DFT results

Formula & Case & Method & Remark & Result \\
\hline
Si dangling bond (backed by one Ge, one O and one Si) with added SH near the interface of HfO2/SiO2 on Si0.5Ge0.5(001) strained to Si & 0.6 Å into the Si0.5Ge0.5 from interface 1, the upper (001) face of Si0.5Ge0.5 against SiO2 & HISS & one site in one model; the site was built around H, so may be tight; a lower structure may be missing; not checked against measurements & binding energy (positive if bound) relative to a free SH radical, charge 0 before and after 2.82 eV; ΔEb (positive if bound) relative to a free SH radical for EF = E_VBM(Si₀.₅Ge₀.₅) 2.77 eV; binding energy (positive if bound) relative to a free SH radical, Fermi level at mid-gap of Si₀.₅Ge₀.₅ 2.82 eV; ΔEb (positive if bound) relative to a free SH radical for EF = E_CBM(Si₀.₅Ge₀.₅) 2.82 eV \\
a Ga dangling bond (backed by three N) with added SH near the interface of Si3N4 on the polar faces of GaN & 0.6 Å into the GaN from interface 1, the Ga face, (0001), of GaN against Si3N4 & r2SCAN meta-GGA & one site in one model; the site was built around H, so may be tight; a lower structure may be missing; the passivant also bonds to other atoms; a nearby site is lower; a lower state of another sort isn't counted; the defect moves or rebonds away from this site; its depth differs with its charge; not checked against measurements & binding energy (positive if bound) relative to a free SH radical, charge 0 before and after 2.54 eV; binding energy (positive if bound) relative to a free SH radical, Fermi level at mid-gap of GaN 1.76 eV \\